caesium hafnium chloride in No. 225 by r2SCAN meta-GGA → enthalpy of formation -2.3 eV per atom
Li2MnScSe4 in No. 10 by r2SCAN meta-GGA → enthalpy of formation -1.4 eV per atom
Ti2WZn in No. 225 by PET-OMat-S (machine-learned potential) → enthalpy of formation -0.1 eV per atom
WTa3Se4Te4 in P3m1 by SCAN+rVV10 → enthalpy of formation -0.4 eV per atom
HPbSI in C2/m by rVV10 → enthalpy of formation -0.6 eV per atom
InSb2Sn in No. 65 by DFT-LDA → enthalpy of formation 0.0 eV per atom
Rh3Pt in Pm-3m by HSE06 hybrid DFT (remark: doubtful: it includes the strain energy of another functional's geometry) → enthalpy of formation 0.0 eV per atom
In2SSe in No. 160 by DFT (PBEsol) → enthalpy of formation -0.5 eV per atom
AgCd3Ta6 in No. 38 by WC → enthalpy of formation 0.1 eV per atom
Au2S2Se2SiZn in No. 5 by r2SCAN meta-GGA → enthalpy of formation -0.4 eV per atom
CdMg4Te5 in No. 119 by TM → enthalpy of formation -0.7 eV per atom
Mg2N4TaTi in No. 10 by SevenNet-0 (machine-learned potential) → enthalpy of formation -1.3 eV per atom
Ca3MgPSbI2 in Pm by DFT (PBEsol) → enthalpy of formation -1.3 eV per atom
BiIn2Pt4SbTi4 in No. 82 by DFT (PBEsol) → enthalpy of formation -0.7 eV per atom
Pt3W2 in No. 139 by OFR2 → enthalpy of formation -0.2 eV per atom
Zr2ZnIn in Pmmm by DFT (PBEsol) → enthalpy of formation -0.3 eV per atom